First-principles data

[r2SCAN+rVV10] hydroxylated α-cristobalite SiO2(101) (single silanols, 4.9 OH/nm²), band of the Si-O stretch of O bonded to La and Si (the lower in wavenumber of 2 such; one mode per cell) at the reacting site before the step La-O-H* + HfCl4 → La-O-HfCl3* + HCl (earlier: LaCp3 binds at O-H and loses Cp as CpH, then H2O replaces the grafted group's Cp with OH, releasing CpH (twice)), 1.6 nm² cell (remark: other bonds also changed, which the equation doesn't show): mean internuclear distance r of the bonds taking part in the stretch = 1.578 Å, Cartesian IFC between the bonded atoms in the bond direction = 33.5 eV/Å²
[rev-vdW-DF2] β-Si3N4(0001) with 6.0 NH2 and 6.0 NH per nm², band of the Si-N stretch of NH2 bonded to Si (2 modes per cell) at the reacting site after the step N-H* + HfCp(NMe2)3 → N-Hf(C5H5)(NMe2)2* + HNMe2, 1.5 nm² cell (remark: the product may have lower forms): mean internuclear distance r of the bonds taking part in the stretch = 1.734 Å